First-principles data

1. C diffusion along the Σ5 (001) twist grain boundary in bcc Mo: DFT-PBEsol (remark: the same calculation in r2SCAN missed its lab check) ΔE for moving the solute from its most stable bulk Mo site to the segregation site (negative = downhill) -2.88 eV
2. C diffusion along the coincidence interface between Mo (110) and the Ti-terminated (111) face of TiN, 14:13 surface unit cells, twist angle 0.8°, in-plane strain in TiN of 0.2% and -2.7%: RPBE (remark: the same calculation in r2SCAN missed its lab check; an idealized interface) ΔE for moving the solute from its most stable bulk Mo site to the segregation site (negative = downhill) -2.06 eV
3. Ti diffusion along the coincidence interface of Mo(110) with β-Si3N4(0001), matched at 15:2 surface cells, rotated by 19.5°, Si3N4 strained by 3.6% and 1.5%: DFT (r2SCAN) (remark: this method missed its lab check; an idealized interface) ΔE for moving the solute from its most stable bulk Mo site to the segregation site (negative = downhill) -0.66 eV
4. N diffusion along the coincidence interface of Mo(110) with N-terminated wurtzite AlN(000-1), 6:5 surface unit cells, twist angle 19.5°, in-plane strain in AlN of 1.4% and -0.6%: RPBE (remark: the same calculation in r2SCAN missed its lab check; an idealized interface) ΔE for moving the solute from its most stable bulk Mo site to the segregation site (negative = downhill) -1.48 eV